First-principles data

formula  space group  system  experimental value  theory  remark  net magnetization [Bohr magnetons per atom]
ErSrMg4  I-4m2, No. 119  -  -  r²SCAN  -  0.48
Gd2Cu2GeSn  P-6m2  -  -  HSE06  -  2.37
Ni2FeMn3  P4/mmm, No. 123  (110) plane strained biaxially by +3%, remaining dimensions unchanged  -  vdW-DF-cx  doubtful: the cells may be in different spin or electronic states, so their differences needn't come from the stated change  2.41
BaSrLaRuO6  R3  +3% uniaxial strain along [11-20]  -  r2SCAN+rVV10  not the ground state  0.30
Au8CrZr  P4/m, No. 83  -  -  PBEsol+SOC  -  0.34
NbFePt2  P4/mmm  on the lattice of NbZnPt2  -  LDA  -  0.24
CuPdPtFe  F222, No. 22  -  -  LDA  -  0.95
CrO2  Pa-3, No. 205  -  CrO2 (P42/mnm): saturation moment per atom = 0.677 μB (extrapolated to 0 K)  PBEsol  -  0.67
BaV2F6  P-31m  -  -  M06-SX  not the ground state  0.67
Co3Fe2Mn  P4/mmm, No. 123  +1.2% biaxial strain parallel to (110)  -  BLYP  -  2.29
CoLaSi2  Cmcm, No. 63  -  -  PBEsol  -  0.10
BiCrF6  R-3  -  -  PBEsol  -  0.38
ErCu4Zn  F-43m  on the lattice of ScCu4Zn  -  PBEsol  -  0.44
PtVTe4  P-3m1, No. 164  -  -  r2SCAN+rVV10  -  0.29
GaCo2Y3  P4/mmm, No. 123  -2.25% biaxial strain parallel to (001)  -  PBEsol  -  0.16
VCoSb  F-43m  at 2.5 GPa  VCoSb (C1b, F-43m) at ambient pressure: saturation moment per atom = 0.06 μB (annealed at 850 C, weak itinerant ferromagnet, static magnetization)  PBEsol  -  0.33
Ga2NiFe5  I4/mmm, No. 139  -2% biaxial strain parallel to (100)  -  r2SCAN+rVV10  -  1.55
RuCd2  P4/mmm  -  -  LDA  -  0.00
Nd3LaBa4N4  I4mm, No. 107  -  -  HSE12  -  0.76
Co2RuScC  P4/mmm, No. 123  +2% biaxial strain parallel to (001)  -  PBEsol+SOC  -  0.20
CsCoS2  Immm  -3.6% uniaxial strain along [001], other dimensions held  -  PBEsol  -  0.14
V3Hf3C5N  P4/mmm, No. 123  -  -  r²SCAN  doubtful  0.19
monoclinic WNiO4  -  (001) plane strained biaxially by +2%, remaining dimensions unchanged  -  r²SCAN  not the ground state  0.33
NiPt2Fe  P4/mmm, No. 123  -  -  r²SCAN  -  1.30
rutile MoO2  P42/mnm  -  -  MS2  -  0.67
RuMnTi2  Fm-3m, No. 225  -  -  WC  -  0.09
Gd6Ga2CO  Fm-3m  -  -  LDA+U  -  4.31
CuSiSO2  Pmc2_1, No. 26  -  -  HISS  -  0.20
Fe3Ge  Pm-3m, No. 221  -1.6% biaxial strain parallel to (001)  unstrained Fe3Ge (cubic L1_2 (ε1), Pm-3m): saturation moment per atom = 1.65 μB (0 K)  HSE06  -  2.14
OsMn2Si  Pmmm, No. 47  -  -  LDA  -  0.52
NiCu5Co2  P2/m, No. 10  -  -  HSE06  doubtful: the cell isn't fully relaxed  0.60
MnTaBa2O6  Fm-3m, No. 225  -  -  WC  not the ground state  0.40